formula; symmetry; functional; volume [Å³/atom]
AcMgGeBr; R-3m; r2SCAN+rVV10; 30.6